Computed values

low-density a-InGaZnO₄ (ρ = 4.75 g/cm³), O atom (bonded to 1 In and 2 Zn; 3.16 Å from the defect) at interstitial H (charge -1; as H on metal; nearest metals Zn at 1.7 Å, In at 2.2 Å, In at 2.2 Å, Ga at 2.9 Å and In at 3.3 Å) by LAK on r2SCAN geometries (remark: such values missed their lab check; a learned potential made the glass; usually not the lowest form at this charge; includes a lasting rearrangement of the glass) => C_Q(¹⁷O) 4.82 MHz
gas-phase reaction Ni(CH2CHCH2)2 → Ni(CH2CHCH2) + CH2CHCH2 by a collision-limit estimate on r2SCAN-D4//PBE0-D3(BJ) with Lindemann falloff (remark: not checked against measurements) => log10 of the upper limit to the rate constant in s⁻¹ at 300 °C in 100 Pa of N₂ -11.8
surface reaction Al(CH₃CH(CH₂)CH₃)2(ads) + RhCl(CO)₂(ads) → Al(CH₃CH(CH₂)CH₃)2Cl(ads) + Rh(CO)₂(ads) on Al/Rh-terminated RhAl(110) by harmonic transition-state theory on rev-vdW-DF2 (remark: this method missed its lab check on barriers) => lg(k_f/s⁻¹) at 200 °C, site-normalised, unit coverages 7.9, lg(k_f/s⁻¹) at 300 °C, site-normalised, unit coverages 8.8, lg(k_f/s⁻¹) at 400 °C, site-normalised, unit coverages 9.3
low quartz (SiO₂), Sn(Si)-V(O) pair, charge -1, spin 1/2, about C1 symmetry, nucleus: O with 1 Si at 1.57 Å and 1 Sn at 2.04 Å, 2.04 Å from the atom with the most spin by r2SCAN on HSE06 geometries (remark: in a test radical the isotropic part was over 25% off the all-electron value) => ¹⁷O isotropic hyperfine coupling constant -121 MHz, A_dip(¹⁷O) (A∥ = A_iso + 2A_dip) -14.1 MHz
amorphous In-Ga-Zn oxide (In:Ga:Zn = 3:2:1), O atom (bonded to 3 In and 1 Ga; 2.77 Å from the defect) at an O vacancy holding one H (charge +1; as H on metal; the missing O was bonded to 3 In and 1 Ga; nearest metals Ga at 2.1 Å, In at 2.2 Å, In at 2.3 Å, In at 2.6 Å and Zn at 3.6 Å) by LAK on r2SCAN geometries (remark: such values missed their lab check; a learned potential made the glass; the sign means little, as η is near 1) => C_Q(¹⁷O) 1.74 MHz
polar orthorhombic (Pca21) Hf0.5Zr0.5O2 with Ti on 3.12% of the cation sites, stress-free, one quasi-random Zr16Hf15TiO64 cell, lowest unconstrained path found for polarization reversal in 32 formula units by LDA (remark: not checked against measurements; its saddle is one of uniform reversal) => ferroelectric switching barrier 50.6 meV per formula unit
bare AlN(10-10), surface Al atom (bonded to 3 N, and to C of the adsorbate; 0.1 Å below the adsorbate-free surface's top heavy atom) beside intact adsorbed CO, coverage 1.08 per nm² by HSE06 ΔSCF on r2SCAN+rVV10 geometries (remark: its lab check passed, but had no case like this; its calibration, in a metal, may not carry over) => Al 2p3/2 BE (vs. E_vac of the adsorbate-free surface, one-point calibration to experiment) 78.06 eV
gas-phase reaction B(CF3)3 → B(CF3)2 + CF3 by a collision-limit estimate on ωB97M(2)//PBE0-D3(BJ) (remark: not checked against measurements) => log10(k∞,max/s⁻¹) at 200 °C -26.8, log10(k∞,max/s⁻¹) at 300 °C -18.6, log10(k∞,max/s⁻¹) at 400 °C -12.9
single oxygen vacancy flanked by 2 N that substitute for 2 O, near the interface of amorphous Al₂O₃ on amorphous In₃GaZn₂O₈, 0.4 Å into the a-In₃GaZn₂O₈ from interface 1 by HISS (remark: one site in one model; a lower structure may be missing; an unsure charge correction; not checked against measurements) => passivation reaction energy (exothermic negative), chemical potentials from N₂ and O₂ molecules, Fermi level at midgap of amorphous In₃GaZn₂O₈ 7.28 eV
Cu(CH₃C(O)CHC(CH₂)O)(P(CH₃)₃)(ads) → Cu(P(CH₃)₃)(ads) + CH₃C(O)CHC(CH₂)O(ads) on Cu(111) by rev-vdW-DF2 => TS Cu···O distance (bond cleavage) 3.11 angstrom, transition-state imaginary-mode wavenumber with immobile slab atoms, sign dropped 28 cm-1, net Bader charge of the adsorbate at the transition state -0.68 e, ΔZPE‡ (forward) -0.01 eV
a shorted capacitor of polar (Pca21) ZrO2 (001) between SrO-ended SrVO3(001) electrodes, 8 cation planes thick, cubic perovskite SrVO3 strained to fit the film, abrupt single-domain model, polarization counted from cubic fluorite by PBEsol with a finer k-mesh on r2SCAN+rVV10 geometries (remark: the same calculation in r2SCAN+rVV10 missed its lab check; the electrode is strained by up to 6.3%; sensitive to spin; includes any change in the interface's bonding) => Φ_n(P away from electrode) − Φ_n(P toward electrode) -0.23 eV
Mg-doped, O-deficient tetragonal HfO₂ (P42/nmc) with Mg on 3.12% of cation sites and compensating vacancies on 1.56% of O sites, ε_xx = ε_yy = 0% referred to the polar phase's (001) plane, this phase's own lowest-energy orientation, one SQS realization, Hf₃₁MgO₆₃ by r²SCAN (remark: not checked against measurements; the tetragonal cell is distorted, and is tetragonal only on average) => ⟨ε_∞⟩ 4.63